Simulation summary

Q: What does r2SCAN on r2SCAN+rVV10 geometries give for a surface Ru atom (bonded to H and 9 Ru, and to S of the adsorbate; 0.1 Å above the adsorbate-free surface's top heavy atom) beside reacted BuSH (split into C4H9S (on Ru) and H (on Ru)) on bare (0001)-oriented ruthenium surface (adsorbed at a surface density of 0.99 × 10¹⁴ per cm²) (remark: other products may be lower)?
A: The Bader effective charge of ruthenium in the ground state is 0.12 e and the Ru Bader charge (core-hole state, incl. hole charge) is -0.18 e.

Q: What does LAK on r2SCAN geometries give for an In atom (neighbours O at 2.12, 2.13, 2.15, 2.19 and 2.37 Å; nearest metal In at 3.38 Å; 2.23 Å from the defect) at an O vacancy (charge +1; the missing O was bonded to 3 In; nearest metals In at 1.7 Å, In at 2.2 Å, In at 2.3 Å, In at 3.2 Å and In at 3.6 Å) in amorphous indium gallium zinc oxide with an atomic ratio of In:Ga:Zn = 10:1:1 (remark: not checked against measurements; a learned potential made the glass; the isotropic part lacks core polarization; this form is never the stable one in HSE06)?
A: The ¹¹⁵In isotropic hyperfine coupling constant is 139 MHz, the ¹¹⁵In hyperfine interaction along the principal axis of weakest coupling is 121 MHz, the principal value of A(¹¹⁵In) with the second-largest magnitude is 122 MHz and the principal hyperfine parameter Aii of ¹¹⁵In (largest in magnitude) is 173 MHz.

Q: What does DFT-HSE06 give for Tc on the Ga site in IGZO (InGaZnO4) [P2/m, no. 10] (ordered cation arrangement, net magnetization 3 μB (q = +1), 4 μB (q = 0))?
A: The mass-weighted lattice relaxation ΔQ between the +1 and 0 charge states is 2.96 amu^½ Å and the largest shift in atomic position between the relaxed +1 and 0 charge states is 0.27 Å.

Q: What does DD-r2SCAN give for the Siᵢ–In_Si center in silicon (charge-state-specific ground-state geometry)?
A: The (+1/0) donor level above the valence band is 1.01 eV, the pressure coefficient of the (+1/0) charge transition level with respect to the valence band edge is -3 meV/GPa and the d(EC − ET)/dp, +1/0 level is -14 meV/GPa.

Task: estimate the HISS result for the V_O–F_O center in monoclinic hafnium oxide [P2₁/c] (3-fold Hf-coordinated O site (mean distance 2.08 Å) and 3-fold Hf-coordinated O site (mean distance 2.08 Å), total magnetic moment 1 μB for q = +2 and 0 μB for q = +1, metastable configuration for q = +1) (remark: the pair isn't bound at some charges; such values missed their lab check).
Answer: classical (Franck-Condon) emission energy for radiative electron capture at charge +2 0.92 eV and vertical absorption energy for exciting an electron from the defect at charge +1 to the conduction band 3.18 eV

Task: estimate the PBEsol at r2SCAN's lattice result for the Ga_Si–B_Si center in low quartz (silica) (C1-symmetric defect with net charge -1).
Answer: average B–O bond length over 3 bonds to the defect B 1.459 Å

Task: estimate the LAK on r2SCAN geometries result for F-43m 3C-SiC with Ge impurities filling 3.7% of the C sites (N_Ge = 1.8×10²¹ cm⁻³) (periodic dopants in the neutral charge state, lattice vectors of the r2SCAN-relaxed undoped host, spin-orbit effects omitted) (remark: not checked against measurements).
Answer: electron–dopant scattering potential (rms matrix element × cell volume) for states 0.96 Å⁻¹ apart and 0.89 eV from the band edge 64 eV Å³

Task: estimate the r2SCAN-D4//ωB97X-D3(BJ) result for the gas-phase dissociative ionization e⁻ + NiF(OH) → Ni(OH)⁺ + F + 2 e⁻ (remark: not checked against measurements).
Answer: thermochemical reaction threshold ΔE(0 K) 13.63 eV

Q: What does harmonic transition-state theory on RPBE//rev-vdW-DF2 give for the elementary step Mo(CH₃)Cl₃* + * → MoCl₃* + CH₃* on Mo(110) (remark: a bond is so stretched that an adsorbate may be little more than its pieces; further bonds break past the saddle)?
A: The log10 k_fwd (s⁻¹) at 200 °C is 10.3, the log10 k_fwd (s⁻¹) at 300 °C is 10.8 and the log10 k_fwd (s⁻¹) at 400 °C is 11.1.

Task: estimate the r2SCAN+rVV10 result for bis(acetylacetonato)dioxomolybdenum adsorbed on amorphous Si₃N₄, surface groups: 4.3 NH₂/nm² + 4.3 NH/nm² (2.33 nm² supercell) (remark: not checked against measurements; one patch of a glass that a learned potential made; the slab has a lower form).
Answer: ΔE_ads for the molecularly adsorbed state (negative = stable) -1.21 eV

Q: What does HSE06+rVV10 on r2SCAN+rVV10 geometries give for one Zn atom on substrate-free monolayer 1H-MoSe₂ with one vacant Mo site (adatom at its adsorption site, supercell with 80 sheet atoms)?
A: The HOMO level, with the atom-side vacuum level as zero is -5.68 eV and the absolute LUMO level on the vacuum scale, atom side is -4.94 eV.